DFT results

We ran TASK on oxygen interstitial close to the amorphous HfO2/amorphous SiO2 interface (6.0 Å deep in the amorphous HfO2 measured from interface #1, number of bonds: 2 to O for charge +2 e, 3 to Hf for charge -2 e) (remark: one site in one model; a metastable level in HSE06; includes a wider rearrangement of the stack; the defect moves or rebonds away from this site; not converged with the cell's size; its depth differs with its charge; the same calculation in HSE06 missed its lab check) and found that its transition level above valence band of amorphous HfO2 (+1/-2) is 0.76 eV, its transition level above valence band of amorphous HfO2 (0/-1) is 1.01 eV and its transition level above valence band of amorphous HfO2 (-1/-2) is 0.50 eV.